Calculations on YNi2Si2 [I4/mmm] with revTPSS yield a density of states within about 0.2 eV of the Fermi level of 0.611 states/eV per atom.
Calculations on Sc2Mn2N3Cl3 [P-6m2] with PBE+U yield a density of states within about 0.2 eV of the Fermi level of 0.159 states/eV per atom, a spin polarisation near the Fermi level of 24.01 % and a largest spin moment on one atom of 4.325 μB.
Calculations on Mg6SnAs [Amm2] with GGA-PBEsol yield a density of states within about 0.2 eV of the Fermi level of 0.376 states/eV per atom.
With r²SCAN, we obtain for Mn6AlGaC2 [P4/mmm] a density of states within about 0.2 eV of the Fermi level of 0.651 states/eV per atom, a spin polarisation near the Fermi level of -7.35 % and a largest spin moment on one atom of 3.030 μB.
With GGA-PBE, we obtain for CoCu3 [Pmmm] ((001)-plane biaxial strain: +1%) a density of states within about 0.2 eV of the Fermi level of 0.886 states/eV per atom, a mean Fermi velocity of 2.952 10⁵ m/s, a spin polarisation near the Fermi level of -65.72 %, a largest spin moment on one atom of 1.599 μB, an energy relative to the unstrained cell of 2.282 meV/atom and a mean in-plane stress, positive in tension of 2.793 GPa.
With WC, we obtain for Ta2WCN2 [P-6m2] a density of states within about 0.2 eV of the Fermi level of 0.272 states/eV per atom.
With GGA-PBE, we obtain for CoPtPdNi [Pm] ((001)-plane biaxial strain: +1%) a density of states within about 0.2 eV of the Fermi level of 1.240 states/eV per atom, a spin polarisation near the Fermi level of -65.57 % and a largest spin moment on one atom of 1.963 μB.
With GGA-PBE, we obtain for LiNbS3 [R-3c] (remark: doubtful) a density of states within about 0.2 eV of the Fermi level of 0.096 states/eV per atom.
Calculations on L12 Fe3Pt [Pm-3m] with GGA-PBEsol yield a density of states within about 0.2 eV of the Fermi level of 1.151 states/eV per atom, a mean Fermi velocity of 3.164 10⁵ m/s, a spin polarisation near the Fermi level of -40.60 % and a largest spin moment on one atom of 2.604 μB. Experimentally, Fe3Pt (Pm-3m) has an ordered moment of 2.7 μB (ordered fcc, for Fe).
Calculations on MnP-type iron monoarsenide (under an applied pressure of 20 GPa) with r²SCAN (remark: doubtful) yield a density of states within about 0.2 eV of the Fermi level of 0.089 states/eV per atom.
Calculations on Ta2S5 [P2/m] (under an applied pressure of 3 GPa) with LAK yield a density of states within about 0.2 eV of the Fermi level of 0.421 states/eV per atom.
With r²SCAN, we obtain for SnSSe [R3m] (at the lattice parameters of WSSe) a density of states within about 0.2 eV of the Fermi level of 0.531 states/eV per atom and a mean Fermi velocity of 7.649 10⁵ m/s.